Simulation summary

## ordered GaSe$_{0.25}$S$_{0.75}$, two-dimensional structure, uniaxial strain of +0.8% in the sheet plane, transverse to the shortest primitive vector
DFT-LDA results
remark: doubtful
valence band maximum below the vacuum level: 6.4 eV

## MoWTe$_3$S, two-dimensional structure
rev-vdW-DF2 results
valence band maximum below the vacuum level: 4.9 eV

## cupric fluoride, two-dimensional structure, lattice parameters set to AgF$_2$ values
GGA-PBEsol results
valence band maximum below the vacuum level: 7.8 eV

## ZrSn3S8, sheet
GGA-PBEsol results
valence band maximum below the vacuum level: 6.6 eV

## manganese dibromide, two-dimensional structure, isotropic in-plane strain of +0.5%
GGA-PBE results
valence band maximum below the vacuum level: 6.0 eV

## AsSbSeTe$_2$, two-dimensional structure
HSE03 results
valence band maximum below the vacuum level: 5.2 eV

## molybdic oxide, two-dimensional structure, isotropic in-plane strain of +0.75%
DFT-LDA results
valence band maximum below the vacuum level: 8.8 eV

## Mo$_3$S$_5$Te, two-dimensional structure
GGA-PBEsol results
remark: doubtful
valence band maximum below the vacuum level: 5.3 eV

## ordered Bi$_2$Se$_{1.5}$Te$_{1.5}$, two-dimensional structure
revPBE+D3(BJ) results
valence band maximum below the vacuum level: 5.6 eV

## bismuth trichloride, two-dimensional structure, isotropic in-plane strain of -1.2%
GGA-PBEsol results
valence band maximum below the vacuum level: 7.7 eV

## InScSTe$_2$, two-dimensional structure, isotropic in-plane strain of +1%
LAK results
remark: doubtful
valence band maximum below the vacuum level: 5.4 eV

## Sb2STe2, sheet
LAK results
remark: doubtful
valence band maximum below the vacuum level: 6.1 eV

## PtPdSe2S2, sheet, +1.5% uniaxial strain along a shortest lattice vector
r2SCAN meta-GGA results
remark: doubtful
valence band maximum below the vacuum level: 5.9 eV

## tungsten sulfide selenide, two-dimensional structure
LAK results
remark: doubtful
valence band maximum below the vacuum level: 5.4 eV

## PbZnSe2, sheet, +1.5% biaxial strain in its plane
PBE0@PBE results
remark: doubtful
valence band maximum below the vacuum level: 6.9 eV

## ordered W$_{0.5}$Mo$_{0.5}$S$_2$, two-dimensional structure, isotropic in-plane strain of -1.5%
GGA-PBE results
valence band maximum below the vacuum level: 5.8 eV